Simulation summary

Calculations on an ordered monolayer of the phosphonic acid C7H9O3P (R-PO(OH)2 → RPO3H* + ½ H2, R = benzyl) on bare (0001)-oriented cobalt surface (3.17 molecules per nm², 1 per cell) with rev-vdW-DF2 (remark: not checked against measurements) yield an energy of reaction per attached molecule starting from the unfunctionalised substrate and the gas (negative if downhill) of -2.10 eV, a ΔE_rxn per unit area (vs uncoated surface + gas, negative if exothermic) of -6.7 eV/nm² and a work function of the bare surface of 5.23 eV.

Calculations on a Si vacancy (charge -1; spin moment 1 μB; 3.4 Å into the Si from the interface; nearest its centre are Si at 0.8 Å, Si at 2.1 Å and Si at 2.2 Å) in a stack of coherently strained Si0.5Ge0.5 on (001) silicon with PBEsol on HSE06 geometries (remark: atoms' shifts narrowly missed their lab check; one small model of the interface; atoms move off their sites) yield an initial-state contribution to the defect-induced Si 2p binding-energy shift of an atom 3.6 Å from the defect's center of -0.08 eV, an initial-state ΔBE(Si 2p) due to the defect (avg. of 2 atoms, 3.7 Å from defect center) of -0.11 eV, an average initial-state Si 2p BE shift due to the defect for the 3 atoms in the lower-valued of 2 groups 3.8 Å from its center of -0.28 eV, a defect-induced Si 2p BE shift without final-state effects (one atom 3.8 Å from the defect center, higher signed value of the 2 site types there) of -0.25 eV, an initial-state ΔBE(Si 2p) due to the defect (avg. of 3 atoms, 3.9 Å from defect center) of -0.33 eV and an initial-state contribution to the defect-induced Si 2p binding-energy shift of an atom 4.4 Å from the defect's center of -0.19 eV.